Calculated properties

MoReS₄, nanosheet by DFT (r2SCAN) -> work function Φ 4.52 eV